DFT results

compound; case; theory; remark; upper-bound log10 k(p→∞) at 200 °C, with k in s⁻¹; upper-bound log10 k(p→∞) at 300 °C, with k in s⁻¹; upper-bound log10 k(p→∞) at 400 °C, with k in s⁻¹
the gas-phase reaction Zr(MeCp)(NEt2)3 → Zr(MeCp)(NEt2)2 + NEt2; -; a collision-limit estimate on r2SCAN-D4//PBE0-D3(BJ); not checked against measurements; -13.6; -7.6; -3.4
gas-phase reaction [Cd(OMe)2]2 → 2 Cd(OMe)2; -; a collision-limit estimate on CCSD(T)//PBE0-D3(BJ); not checked against measurements; 0.9; 4.0; 6.1
gas-phase reaction TaH3 → TaH2 + H; -; a collision-limit estimate on r2SCAN-D4//PBE0-D3(BJ); "not checked against measurements; spin-orbit coupling is treated only roughly"; -17.3; -11.4; -7.3
the gas-phase reaction Zr(NHiPr)(NMe2)3 → Zr(NMe2)3 + NHiPr; -; a collision-limit estimate on PBE0-D3(BJ); not checked against measurements; -22.0; -14.7; -9.5
gas-phase reaction MoCl4(NMe2) → MoCl4 + NMe2; -; a collision-limit estimate on PBE0-D3(BJ); not checked against measurements; 0.3; 3.4; 5.6
gas-phase reaction TaF5(py) → TaF5 + pyridine; py: pyridine; a collision-limit estimate on PBE0-D3(BJ); not checked against measurements; 3.9; 6.4; 8.2
gas-phase reaction Se(iPr)2 → Se(iPr) + iPr; -; a collision-limit estimate on r2SCAN-D4//PBE0-D3(BJ); not checked against measurements; -5.9; -1.3; 2.0
gas-phase reaction [Li(OMe)]2 → 2 Li(OMe); -; a collision-limit estimate on ωB97M(2)//PBE0-D3(BJ); not checked against measurements; -9.4; -4.9; -1.7
gas-phase reaction WO2(OtBu)2 → WO2(OtBu) + OtBu; -; a collision-limit estimate on r2SCAN-D4//PBE0-D3(BJ); not checked against measurements; -28.9; -20.2; -14.1
gas-phase reaction GaBr3(PH3) → GaBr3 + PH3; -; a collision-limit estimate on CCSD(T)//PBE0-D3(BJ); not checked against measurements; 10.5; 11.7; 12.5
gas-phase reaction W(OMe)6 → W(OMe)5 + OMe; -; a collision-limit estimate on PBE0-D3(BJ); not checked against measurements; -13.4; -7.6; -3.5
gas-phase reaction ZrCl3(OtBu) → ZrCl2(OtBu) + Cl; -; a collision-limit estimate on CCSD(T)//PBE0-D3(BJ); not checked against measurements; -35.9; -26.6; -20.1
gas-phase reaction SiF4 → SiF3 + F; -; a collision-limit estimate on ωB97M(2)//PBE0-D3(BJ); not checked against measurements; -56.3; -43.3; -34.2
gas-phase reaction [In(NEtMe)]2 → 2 In(NEtMe); -; a collision-limit estimate on r2SCAN-D4//PBE0-D3(BJ); not checked against measurements; 6.8; 9.0; 10.6
the gas-phase reaction ZnMe(Me-amd) → ZnMe + Me-amd; Me-amd: N,N'-dimethylacetamidinato; a collision-limit estimate on PBE0-D3(BJ); not checked against measurements; -19.4; -12.8; -8.2
gas-phase reaction CaEt2 → CaEt + Et; -; a collision-limit estimate on r2SCAN-D4//PBE0-D3(BJ); not checked against measurements; 0.0; 3.3; 5.6